Simulation summary

Task: estimate the r2SCAN result for MgCu₄Ag (#216).
Answer: unscreened Drude ħω_p 6.25 eV, lowest-energy plasmon 9.15 eV, plasmonic FOM (−Re ε/Im ε) at 633 nm 1.9, percentage of solar radiation absorbed by an opaque slab 20 %, VLT (10 nm film) 39 % and mean imaginary dielectric constant ε₂ due to interband transitions at wavelengths of 800 to 2500 nm 50

Q: What does r2SCAN give for HfMoN₂ (#62)?
A: The CIELAB lightness L* is 72, the CIELAB a* (+ red, − green) is -2, the b* coordinate in CIELAB colour space is -3 and the CIELAB chroma is 3.

Task: estimate the r2SCAN+rVV10 result for YAlTe₂ (#6).
Answer: ΔH_f -1.08 eV atom⁻¹

Q: What does r2SCAN give for KZr2(AsO4)3 (R-3c)?
A: The modulus of rigidity (G) is 38.2 GPa, the Young's modulus is 102 GPa, the lateral contraction ratio ν is 0.33, the ρ_calc is 3.59 g/cm³, the bulk modulus B is 101 GPa and the universal elastic anisotropy index is 0.67.

Q: What does r2SCAN give for YCu2Ge2 (I4/mmm)?
A: The germanium 4p occupation number per atom is 3.3 and the mean energy of the filled germanium 4p states measured from the Fermi level is -3.63 eV.

Task: estimate the r2SCAN result for Mn₆Ni₁₆As₇ (#225).
Answer: electronic DOS at the Fermi energy 0.42 per eV per atom

Q: What does HSE06 give for Ba₂LaF₈ (#71)?
A: The theoretical VBM–CBM gap is 0.29 eV.

Task: estimate the r2SCAN result for NiPt₅Ag₂ (#139).
Answer: average net Bader charge per Ni atom 0.58 e, average net Bader charge per Pt atom -0.21 e and average net Bader charge per Ag atom 0.23 e